Q: What does r2SCAN ΔSCF give for an In atom (with a share of the trapped electrons; neighbours O at 2.07, 2.18 and 2.38 Å; nearest metal Ga at 2.81 Å; 4.03 Å from the defect) at an O vacancy holding one H (charge -1; as H on metal; the missing O was bonded to 3 In and 1 Zn; nearest metals In at 2.1 Å, Zn at 2.3 Å, In at 2.5 Å, In at 2.8 Å and Ga at 3.0 Å) in glassy InGaZnO4 (remark: not checked against measurements; a learned potential made the glass; it may ionize in a larger cell; metals trap two of the electrons, and in HSE06 such forms are almost never as stable as charge +1; includes a lasting rearrangement of the glass; without the cell's charged background, about 0.2 eV higher per unit of positive charge)?
A: The In 3d BE shift vs. mean In BE of the defect-free film is -0.48 eV.

Task: estimate the r2SCAN ΔSCF result for an In atom (with a share of the trapped electrons; neighbours O at 2.10, 2.18, 2.19 and 2.25 Å; nearest metal In at 2.83 Å; 3.87 Å from the defect) at interstitial H (charge -1; as a hydroxyl; nearest metals In at 2.6 Å, In at 2.7 Å, In at 2.8 Å, In at 2.8 Å and In at 3.1 Å) in amorphous In2O3 (remark: not checked against measurements; a learned potential made the glass; it may ionize in a larger cell; metals trap two of the electrons, and in HSE06 such forms are almost never as stable as charge +1; includes a lasting rearrangement of the glass; without the cell's charged background, about 0.2 eV higher per unit of positive charge).
Answer: In 3d BE shift vs. mean In BE of the defect-free film -0.30 eV

Q: What does HSE06 ΔSCF on r2SCAN geometries give for an In atom (with a share of the trapped electrons; neighbours O at 2.12, 2.13, 2.17, 2.23 and 2.28 Å; nearest metal Zn at 2.82 Å; 2.1 Å from the defect) at an O vacancy (charge 0; the missing O was bonded to 3 In and 1 Zn; nearest metals Zn at 1.9 Å, In at 2.1 Å, In at 2.2 Å, In at 2.7 Å and Zn at 3.3 Å) in non-crystalline In-Zn oxide of metal composition In:Zn = 1:1 (remark: not checked against measurements; a learned potential made the glass; the structure isn't a minimum in HSE06; it may ionize in a larger cell)?
A: The In 3d BE shift vs. mean In BE of the defect-free film is -0.43 eV.

Q: What does r2SCAN ΔSCF give for an In atom (neighbours O at 2.11, 2.11, 2.20, 2.21 and 2.53 Å; H at 1.79 Å; nearest metal Ga at 3.32 Å; 1.79 Å from the defect) at an O vacancy holding one H (charge -1; as H on metal; the missing O was bonded to 3 In; nearest metals In at 1.7 Å, In at 2.1 Å, In at 2.3 Å, Ga at 3.0 Å and Zn at 3.1 Å) in a-In–Ga–Zn–O with cation ratio In:Ga:Zn = 4:2:3 (remark: not checked against measurements; a learned potential made the glass; it may ionize in a larger cell; metals trap two of the electrons, and in HSE06 such forms are almost never as stable as charge +1; without the cell's charged background, about 0.2 eV higher per unit of positive charge)?
A: The In 3d BE shift vs. mean In BE of the defect-free film is -0.03 eV.

Task: estimate the r2SCAN ΔSCF result for an In atom (with a share of the trapped electrons; neighbours O at 2.12, 2.23, 2.25, 2.25 and 2.29 Å; nearest metal Zn at 3.07 Å; 2.61 Å from the defect) at interstitial H (charge -1; as a hydroxyl; nearest metals In at 2.5 Å, In at 2.6 Å, In at 2.6 Å, In at 2.7 Å and Zn at 3.4 Å) in a-In–Ga–Zn–O with cation ratio In:Ga:Zn = 5:1:3 (remark: not checked against measurements; a learned potential made the glass; it may ionize in a larger cell; metals trap two of the electrons, and in HSE06 such forms are almost never as stable as charge +1; includes a lasting rearrangement of the glass; without the cell's charged background, about 0.2 eV higher per unit of positive charge).
Answer: In 3d BE shift vs. mean In BE of the defect-free film -0.43 eV

Q: What does LAK ΔSCF on r2SCAN geometries give for an In atom (with a share of the trapped electrons; neighbours O at 2.14, 2.16, 2.21 and 2.36 Å; nearest metal In at 2.69 Å; 2.25 Å from the defect) at an O vacancy holding one H (charge -1; as H on metal; the missing O was bonded to 3 In; nearest metals In at 2.1 Å, In at 2.2 Å, In at 2.3 Å, In at 2.6 Å and In at 3.6 Å) in a-In–Ga–Zn–O with cation ratio In:Ga:Zn = 10:1:1 (remark: not checked against measurements; a learned potential made the glass; it may ionize in a larger cell; metals trap two of the electrons, and in HSE06 such forms are almost never as stable as charge +1; without the cell's charged background, about 0.2 eV higher per unit of positive charge)?
A: The In 3d BE shift vs. mean In BE of the defect-free film is -0.41 eV.